DFT results

| formula | symmetry | method | remark | magnetic moment per atom [Bohr magnetons per atom] |
|---|---|---|---|---|
| Pb2HgBr6 | C2/m, #12 | optB86b-vdW | - | 0.00 |
| CsVTeO6 | C2, #5 | DFT-r2SCAN | - | 0.00 |
| SrSnSeS | I-4m2, #119 | vdW-DF3-opt2 | - | 0.00 |
| BaPdP | P-6m2, #187 | DFT-r2SCAN | - | 0.00 |
| Ga3GeS3 | R-3m, #166 | r²SCAN+D4 | - | 0.00 |
| CuTiS2 | Pm, #6 | r²SCAN+rVV10 | - | 0.25 |
| NdCdOBr3 | P-3m1, #164 | DFT-r2SCAN | 4f moments left out | 0.00 |
| Heusler Cu2ZnAl | - | DFT-r2SCAN | - | 0.00 |